{"formula": "Ir2PtNiAl2", "sg": "P4mm", "xc": "DFT-HSE06", "elastic tensor component C33 [GPa]": 336.4, "elastic tensor component C44 [GPa]": 136.8, "VRH Poisson's ratio": 0.300, "speed of sound (longitudinal, polycrystalline) [km s⁻¹]": 5.213, "transverse elastic wave velocity in the polycrystal [km s⁻¹]": 2.786, "Debye temperature (elastic) [K]": 392.1}
{"formula": "Sr2Hf2ZrO8", "sg": "C2/m", "xc": "DFT-HSE06", "maximum phonon frequency at Γ (simulation cell) [1/cm]": 659.9, "enthalpy of mixing ΔH_mix from the C2/m end members Sr2Hf3O8 and Sr2Zr3O8 [meV atom⁻¹]": 2.139}
{"formula": "SrNiF6", "sg": "R-3m", "case": "-3% biaxial strain in the (11-20) plane", "xc": "PBE0", "calculated band gap Eg [eV]": 4.54}
{"formula": "CoGaSn", "sg": "F-43m", "xc": "DFT-PBEsol", "wavenumber of the lowest-lying optical phonon at the Brillouin zone centre (negative if imaginary) [1/cm]": 159.8, "electron-phonon coupling constant λ": 0.461, "conduction-electron mean free path at 300 K [nm]": 6.494}